Calculated properties

PET-OMat-S (machine-learned potential) gives Nd3FeSn in Pm-3m a lowest optical-branch frequency at the BZ center (negative for an imaginary mode) of -82.84 cm-1.

SevenNet-0 (machine-learned potential) predicts that NaLi2IrH6 in P-3m1 has a bulk modulus K of 14 GPa.

GGA-PBEsol gives Pt4Ni3Sn in I4/mmm (spins ferromagnetic) an isotropic aggregate V_S of 2.191 km s⁻¹ and a θ_D from elastic constants of 305.3 K.

SCAN predicts that Hf4SnS9Se in P3m1 has a hole effective mass (harmonic mean over directions) of 0.320 m0.

HSE predicts that InB2N2Sb in P3m1 (remark: doubtful: it includes the strain energy of another functional's geometry) has a formation energy per atom of 0.46 eV per atom.

MS2 gives scandium orthoniobate in P-4m2 (remark: doubtful: it includes the strain energy of another functional's geometry) a formation energy per atom of -3.15 eV per atom.

HSE06+D3 gives C14H12Cl6Si2 in P-1 ((001)-plane biaxial strain: +1%) a distance from carbon to the furthest atom in its first coordination sphere of 1.512 Å.

r²SCAN predicts that Pd3Si4 in R-3m has a formation energy per atom of -0.29 eV per atom.